DFT results

r²SCAN+rVV10 predicts that cubic SrF$_2$(110)/tetragonal HgCdTe$_2$(100) [zincblende (110)] has a work per unit area to separate the interface into two free surfaces of 0.235 J m⁻², a shortest interatomic distance across the interface of 2.22 Å and an interface dipole potential of -0.969 eV.
r²SCAN+rVV10 predicts that Pt(001) on Nb2O5(110) (B-type pentoxide structure) (remark: this method failed a lab check: a work of adhesion's change between two substrates) has a reversible work per unit area to separate the interface into two free surfaces of 1.11 J m⁻², a W$_{ad}$ (capped at 2γ_metal) of 1.11 J m⁻² and a contact angle of 124 °.